Computed values

[TASK] terminal O atom attached to only one Si near the a-SiO2/monolayer MoS2 heterointerface, 0.8 angstroms inside the SiO2 (amorphous) from interface 2 (remark: one site in one model; a metastable level in HSE06; includes a wider rearrangement of the stack; the same calculation in HSE06 missed its lab check): transition level above valence band of monolayer MoS2 (+1/0) = 0.51 eV, transition level above valence band of monolayer MoS2 (0/-1) = 0.44 eV
[harmonic transition-state theory on rev-vdW-DF2] HCHO(ads) → HCO(ads) + H(ads) on Ir(111) at a Cl precoverage of 7.8 nm⁻², surface cell area 1.03 nm² (remark: this method missed its lab check on clean surfaces' barriers; the layer rearranges into a higher form than its reference, and a lower one may exist; the search may have missed a lower arrangement of the layer): log10 of the backward rate constant in s⁻¹ (300 °C, per site at unit coverages) = 6.6
[rev-vdW-DF2] SiH2Cl2* dissociation to SiH2Cl* + Cl* on the (10-12) face of Si-terminated NbSi2 carrying 7.8 CH3 per nm², surface cell area 1.53 nm² (remark: this method missed its lab check on clean surfaces' barriers; the surface itself rearranges; the layer rearranges into a higher form than its reference, and a lower one may exist; may include a further rebuilding of the surface): reverse activation barrier from the separately adsorbed products = 1.33 eV
[DFT (r2SCAN)] amorphous In-Ga-Zn oxide (In:Ga:Zn = 1:3:6), O atom (bonded to 4 Zn; 3.50 Å from the defect) at an O vacancy (charge +2; the missing O was bonded to 1 Ga and 2 Zn; nearest metals Zn at 1.8 Å, Ga at 2.4 Å, Zn at 2.5 Å, Zn at 2.7 Å and Ga at 2.8 Å) (remark: not checked against measurements; a learned potential made the glass; includes a lasting rearrangement of the glass; without the cell's charged background, about 0.2 eV higher per unit of positive charge; with the core hole its sign may differ): initial-state O 1s binding-energy shift (relative to its element's mean in the defect-free film) = -0.12 eV, initial-state O 1s binding-energy shift (relative to the same atom without the defect) = -0.11 eV
[transition-state theory on HSE06-D3(BJ)//r²SCAN+rVV10] otherwise clean (110)-oriented InSb surface, reaction PH3(g) + Cl* → PH2* + HCl(g) (exchange with a surface group; the molecule's H atom bonds to the surface group's Cl atom, and the rest of the molecule stays on the surface) at a surface In atom, with an H-terminated Sb neighbour, 1.80 nm² supercell (remark: not checked against measurements; the barrier may be largely the molecule's release from another site; the products lie above the transition state; the saddle may be that of another motion): log10 of the rate of crossing the barrier in s⁻¹ (from the gas at 1 Torr, per free site, 300 °C) = 0.3, log10 of the rate of crossing the barrier in s⁻¹ (from the gas at 1 Torr, per free site, 400 °C) = 0.8, log10 of the rate of crossing the barrier in s⁻¹ (from the gas at 1 Torr, per free site, 500 °C) = 1.1, log10 of the rate constant of crossing the barrier in s⁻¹ (from the adsorbed state, 300 °C) = 2.4, log10 of the rate constant of crossing the barrier in s⁻¹ (from the adsorbed state, 400 °C) = 4.0, log10 of the rate constant of crossing the barrier in s⁻¹ (from the adsorbed state, 500 °C) = 5.2
[optB88-vdW//rev-vdW-DF2] Si2H6* → SiH3SiH2* + H* on Br-precovered, Si-terminated tetragonal MoSi2(112) (6.5 Br/nm²), surface cell area 1.24 nm² (remark: the same calculation in rev-vdW-DF2 missed its lab check on clean surfaces' barriers; the layer has a lower arrangement that the search missed; the surface itself rearranges; it binds differently on the clean surface): energy of the transition state less that on the clean surface, both relative to the gas = 0.50 eV
[LAK on r²SCAN geometries] amorphous InGaZnO4 quenched at 3 K/ps, Zn atom (bonded to 4 O; 3.51 Å from the defect) at an O vacancy with one H 2.2 Å away (charge -1; as H on metal; the missing O was bonded to 2 Ga and 1 Zn; the metals nearest to the vacant site are Ga at 1.6 Å, Ga at 1.6 Å, Zn at 2.1 Å, Ga at 3.2 Å and Zn at 3.4 Å) (remark: such values missed their lab check; a learned potential made the glass; metals trap two of the electrons, and in HSE06 such forms are almost never as stable as charge +1): quadrupole coupling C_Q of ⁶⁷Zn = -21.6 MHz
[r²SCAN+rVV10 with HSE06 band edges] α-Bi2Te3, point defect K_{Bi} (remark: spin-orbit coupling matters here, and is left out; this method missed its lab check): transition level above valence band (0/-2) = 0.04 eV, transition level below conduction band (0/-2) = 0.80 eV